Simulation summary

- BiSbSe4 (No. 2): rev-vdW-DF2 formation energy -0.23 eV per atom
- CaCdSn (P63/mmc): DFT-PBEsol formation energy -0.51 eV per atom
- PbPtN (No. 131): DFT-HSE06 formation energy 0.42 eV per atom
- SnC (P63/mmc): PET-MAD-S 1.6 (machine-learned potential) (remark: doubtful: it includes the strain energy of another functional's geometry) formation energy 1.23 eV per atom
- Ti2MoGa2 (P4/mbm): DFT-r2SCAN formation energy -0.41 eV per atom
- Cu2ZnPbS4 (No. 121): mBEEF (remark: doubtful: it includes the strain energy of another functional's geometry) formation energy -0.40 eV per atom
- NiPdSn2 (No. 11): PET-OMat-S (machine-learned potential) formation energy -0.29 eV per atom
- IrNi3Co6Al2 (No. 156): DFT-HSE06 (remark: doubtful: it includes the strain energy of another functional's geometry) formation energy -0.22 eV per atom
- AgAuNiSn (No. 156): AM05 formation energy 0.12 eV per atom
- AgZrP2 (No. 129): DFT-PBEsol formation energy -0.69 eV per atom
- Rb2SiH6 (No. 225): RPA@r2SCAN formation energy -0.24 eV per atom
- Ta3Au5 (No. 123): WC (remark: doubtful: it includes the strain energy of another functional's geometry) formation energy 0.00 eV per atom
- Rh3Pt2Ni (C2/m): DFT-PBEsol formation energy 0.00 eV per atom
- IrCo3Ni (No. 44): rVV10 formation energy 0.05 eV per atom
- Cr2Au5Si (Pbam): DFT-HSE06 (remark: not the ground state; doubtful: it includes the strain energy of another functional's geometry) formation energy -0.03 eV per atom
- Ba2ZnSbBi (No. 36): PET-OMat-S (machine-learned potential) formation energy -0.76 eV per atom
- Na3SbF6 (No. 146): DFT-r2SCAN formation energy -2.81 eV per atom
- Hf2FeCu3Al2 (P3m1): r2SCAN+rVV10 formation energy -0.24 eV per atom
- Ta4Fe2NiPtSn4 (I-4): rSCAN (remark: doubtful: it includes the strain energy of another functional's geometry) formation energy -0.23 eV per atom
- Hf4Se5S3 (Pm), Pm order with 46% unlike pairs: rVV10 formation energy -1.43 eV per atom
- CaZrNb2O8 (No. 119): DFT-HSE06 formation energy -3.03 eV per atom
- Rb2SnSeTe (No. 11): DFT-r2SCAN formation energy -0.98 eV per atom
- Cs3GaF6 (No. 139): DFT-r2SCAN formation energy -2.99 eV per atom
- NaFeF6 (No. 148): DFT-PBEsol formation energy -2.05 eV per atom
- Mg6TeSe5 (No. 12): DFT-r2SCAN formation energy -1.36 eV per atom
- PtRu8 (No. 139): DFT-PBEsol formation energy 0.07 eV per atom
- TiFeNi2 (No. 139): DFT-PBEsol formation energy -0.33 eV per atom
- Pb3SnS4 (No. 12), C2/m order with 46% unlike pairs: DFT-HSE06 formation energy -0.49 eV per atom
- Sc2MoS (No. 166): DFT-PBEsol formation energy -0.67 eV per atom
- C6H3I2NSe3 (No. 2): SevenNet-l3i5 (machine-learned potential) (remark: doubtful: it includes the strain energy of another functional's geometry) formation energy 0.20 eV per atom
- InAl2GaAs2Sb2 (Cm): SCAN+rVV10 formation energy -0.26 eV per atom
- HfTa2TiO8 (P2/m): SCAN (remark: doubtful: it includes the strain energy of another functional's geometry) formation energy -3.24 eV per atom